First-principles data

PET-OMat-S (machine-learned potential) gives Li3AgLu4S8 in P-3m1 a bulk modulus of 53 GPa.
B3LYP gives Sr2SnS3 (strontium tin sulfide) in C2/c a theoretical band gap of 3.05 eV.
LDA (VWN) predicts that Ge2In2S5 in P-3m1 has a theoretical band gap of 0.38 eV.
MS-B86bl gives the Sc-Rh-Zn-Pb compound Sc2Rh4ZnPb in R-3m a DOS near E_F (about ±0.2 eV) of 0.198 states/eV per atom.
DFT-r2SCAN gives the Cu-Ir compound CuIr7 in Fm-3m (-1% isotropic strain within the (001) plane) a theoretical band gap of 0.00 eV.
DFT (LDA) predicts that K2S5 in C2/m (remark: doubtful: it includes the strain energy of another functional's geometry) has a formation energy from the elements of -0.68 eV per atom. Measurements on K2S5 (triclinic) find a formation enthalpy of -475 kJ/mol.
DFT-HSE06 predicts that Mg3YLu2Pd2Au in Amm2 has a DOS near E_F (about ±0.2 eV) of 0.582 states/eV per atom.
DFT-HSE06 gives the Ru-Ni-Al compound RuNi3Al4 in P4/mmm a volume of 12.1 Å3/atom.
DFT-PBEsol predicts that Si5C in P2/m (-1.5% biaxial strain in the (001) plane) has a volume of 15.9 Å3/atom.
DFT-PBEsol gives FeRhNi4 in Amm2 (+2% biaxial strain in the (001) plane) a net spin moment of 1.04 μB/atom.
DFT-PBEsol predicts that the Nb-Fe-Cu compound Nb4FeCu3 in P4/mmm has a wavenumber of the lowest-lying optical phonon at the Brillouin zone centre (negative if imaginary) of 69.49 1/cm.
DFT-PBEsol gives the Sc-Ru-Ir-Ga compound Sc3RuIr2Ga3 in P-62m (remark: doubtful) a DOS near E_F (about ±0.2 eV) of 0.768 states/eV per atom.
DFT-r2SCAN predicts that AgCuFe2O4 (silver copper iron oxide) in P-6m2 has a theoretical band gap of 0.50 eV.
DFT (LDA) gives the Mo-Fe-Pt compound MoFe2Pt in I-4m2 (remark: without LO-TO splitting) a highest phonon wavenumber at q = 0 (without LO–TO splitting) of 247 1/cm.
DFT-r2SCAN gives CsSbTe2 in R3m (applied [0001]–[11-20] shear of +1.2%) an E(ε) − E(0) of 0.301 meV/atom and a shearing stress (τ) of 0.201 GPa.
DFT-PBEsol gives CaCl6CsSb in P312 (-0.5% isotropic strain within the (0001) plane) a volume of 35.4 Å3/atom.
DFT-HSE06 gives ordered SnS1.5Te0.5 in P3m1 a theoretical band gap of 0.00 eV.
DFT-r2SCAN gives Sr3Zn4Si2 (strontium zinc silicide) in C2/m (+2.25% isotropic strain within the (001) plane) a longest Sr–neighbour distance in the first coordination sphere of 3.487 angstrom and a lattice strain perpendicular to the (001) planes of -1.139 %.
DFT-HSE06 gives LuLa3O (lutetium lanthanum oxide) in Pm-3m a volume of 27.7 Å3/atom.
SCAN+rVV10 predicts that Ti2AuAg in I4/mmm (remark: doubtful: it includes the strain energy of another functional's geometry) has an energy per atom referenced to the Pmma structure of 89.84 meV/atom.
r2SCAN+rVV10 predicts that Br6CdGe2 in P-31m has a harmonic mean of the directional hole effective masses of 1.283 m_0.
rev-vdW-DF2 gives PbCdSe2 in P63mc (-1.5% uniaxial strain along [11-20]) a theoretical band gap of 0.96 eV.
DFT-PBEsol predicts that the Ti-Co-Pt compound Ti5Co4Pt in P4/mmm has a formation energy from the elements of -0.50 eV per atom.
DFT-HSE06 predicts that MgTa2S4 (magnesium tantalum sulfide) in Imm2 (under 12 GPa) has a theoretical band gap of 0.57 eV.
HISS gives Rh2CoPtAl4 in R-3m (+2% biaxial strain in the (0001) plane, other dimensions held) a theoretical band gap of 0.00 eV.
BEEF-vdW gives LiSmPd2P2 (lithium samarium palladium phosphide) in P-3m1 a DOS near E_F (about ±0.2 eV) of 1.453 states/eV per atom, a spin polarization near E_F of 66.37 % and a highest spin moment of any atom of 5.367 μB.
DSH gives C7H7ClO4 in P-1 (+4.5% equibiaxial strain in (010), other strain components zero) a theoretical band gap of 6.00 eV.
DFT-PBEsol predicts that Mo2IrCo5 in Amm2 (+0.75% shear strain between [010] and [100]) has a net spin moment of 0.19 μB/atom.
SOGGA11-X predicts that CsNaOsO4 (cesium sodium osmium oxide) in I-4 has a theoretical minimum direct band gap of 4.444 eV.
DFT-r2SCAN predicts that Cl2ILi in P63/mmc has an electron effective mass of 0.56 m_0.
WC predicts that NaLiPb2S3 (sodium lithium lead sulfide) in Cm has a theoretical band gap of 1.04 eV.
SevenNet-0 (machine-learned potential) gives InYTe2 (indium yttrium telluride) in P4/mmm a volume of 30.2 Å3/atom.